r2SCAN predicts that the PtVO4(100) surface (I41md) has an IP of 6.30 eV.

r²SCAN+rVV10 gives the (100) surface of TmPO4 (I41/amd) (remark: 4f levels left out) an IP of 7.68 eV.

r2SCAN predicts that the Mg2NCl(0001) surface (R-3m) has an IP of 5.84 eV.

r2SCAN gives the trirutile CoSb2O6(110) surface an IP of 5.97 eV.

r2SCAN predicts that the cryolite-type Na3GaF6(011) surface has an IP of 7.54 eV.

r²SCAN+rVV10 gives the NbBr4(001) surface (C2/m) an IP of 6.46 eV.

r2SCAN gives the Tl5NdS4(001) surface (C2/m) (remark: 4f levels left out) an IP of 4.57 eV.

r²SCAN+rVV10 predicts that the P4S3(101) surface (Pnma) has an IP of 6.19 eV.